Computed values

We ran r²SCAN+rVV10 on the (0001) surface plane of BaSn2Sb2 (R-3m, No. 166) (top layer Sn, then Sb) and found that its isotropic surface stress f (tensile positive) is 0.6 N/m.

We ran DFT-r2SCAN on the (001) surface plane of ZrPdSi (Pnma, No. 62) (top layer Pd, then Si) and found that its isotropic surface stress f (tensile positive) is 1.4 N/m.

When the (112) surface plane of ZrNiP2 (P4/nmm, No. 129) (top layer P, then Zr) is calculated with DFT-r2SCAN, the isotropic surface stress f (tensile positive) is 2.6 N/m.

We ran DFT-r2SCAN on the (001) surface of SnIrS (P21/c) (ending in S over Sn) and found that its isotropic surface stress f (tensile positive) is -0.9 N/m.

We ran DFT-r2SCAN on the (100) surface plane of HfVGe (P4/nmm, No. 129) (top layer HfVGe, then HfVGe) and found that its isotropic surface stress f (tensile positive) is 2.4 N/m.

We ran DFT-r2SCAN on the (112) surface of ThNi2B2C (I4/mmm) (ending in B over ThNi2C) and found that its isotropic surface stress f (tensile positive) is 2.0 N/m.

When the (0001) surface plane of SrCaCu2As2 (P-3m1, No. 164) (top layer half a plane of Ca, then CuAs) is calculated with DFT-r2SCAN (remark: The ionisation energy lies outside the usual range, so it may be wrong), the isotropic surface stress f (tensile positive) is -0.2 N/m.

When the (111) surface plane of full-Heusler Ni2MnSn (top layer half a plane of Mn, then Ni) is calculated with DFT-r2SCAN, the isotropic surface stress f (tensile positive) is 0.4 N/m.

We ran r²SCAN+rVV10 on the (101) surface of Ba2HfS4 (I4/mmm) (ending in half a plane of S over Ba) and found that its isotropic surface stress f (tensile positive) is -0.1 N/m.

We ran DFT-r2SCAN on the (010) surface of Zn5Al3 (Cmmm) (ending in half a plane of Zn2Al2 over Zn3Al) and found that its isotropic surface stress f (tensile positive) is 1.3 N/m.

We ran DFT-r2SCAN on the (10-10) surface plane of C14 TiZn2 (top layer half a plane of Zn, then 2 Zn and Ti2Zn) and found that its isotropic surface stress f (tensile positive) is 1.7 N/m.

When the (101) surface plane of AgHg2InS4 (I-42m, No. 121) (top layer half a plane of Ag, then S) is calculated with r²SCAN+rVV10, the isotropic surface stress f (tensile positive) is -0.2 N/m.

When the (111) surface plane of RhGa3 (Cmcm, No. 63) (top layer Ga, then Ga and Ga) is calculated with DFT-r2SCAN, the isotropic surface stress f (tensile positive) is 1.0 N/m.

When the (100) surface plane of BaMgSi (Pnma, No. 62) (top layer Ba, then Mg) is calculated with DFT-r2SCAN (remark: The ionisation energy lies outside the usual range, so it may be wrong), the isotropic surface stress f (tensile positive) is 1.1 N/m.

We ran r²SCAN+rVV10 on the (102) surface plane of MgHgZn2Se4 (I-42m, No. 121) (top layer MgHgZn2Se4, then MgHgZn2Se4) and found that its isotropic surface stress f (tensile positive) is 0.3 N/m.

We ran DFT-r2SCAN on the (010) surface plane of orthorhombic ZnSb (top layer Zn, then Sb) and found that its isotropic surface stress f (tensile positive) is 0.0 N/m.

When the (10-1) surface plane of C13H13AgN4O3S (P-1, No. 2) (top layer 2 H, then C2H and C3H) is calculated with r²SCAN+rVV10, the isotropic surface stress f (tensile positive) is 0.0 N/m.

We ran r²SCAN+rVV10 on the (110) surface plane of Sr2Ca2SbAsO (I4mm, No. 107) (top layer half a plane of Ca, then Sr2SbAsO) and found that its isotropic surface stress f (tensile positive) is 0.4 N/m.

We ran DFT-r2SCAN on the (110) surface plane of half-Heusler LiCdAs (top layer LiCdAs, then LiCdAs) and found that its isotropic surface stress f (tensile positive) is 0.3 N/m.

We ran DFT-r2SCAN on the (111) surface plane of Cu3Au-type TiPt3 (top layer TiPt3, then TiPt3) and found that its isotropic surface stress f (tensile positive) is 4.0 N/m.

We ran DFT-r2SCAN on the (001) surface plane of Sc2CrIrO8 (Cmmm, No. 65) (top layer half a plane of CrO2, then ScO2) and found that its isotropic surface stress f (tensile positive) is -0.4 N/m.

We ran r²SCAN+U+rVV10 on the (01-12) surface of TiBr2 (P-3m1) (ending in Br over Ti) and found that its isotropic surface stress f (tensile positive) is 0.2 N/m.

When the (100) surface plane of In4Te3 (Pnnm, No. 58) (top layer In, then In and InTe3) is calculated with r²SCAN+rVV10, the isotropic surface stress f (tensile positive) is -0.3 N/m.

When the (11-20) surface plane of AgCuGa2O4 (P-6m2, No. 187) (top layer AgCuGa2O4, then AgCuGa2O4) is calculated with DFT-r2SCAN, the isotropic surface stress f (tensile positive) is 0.8 N/m.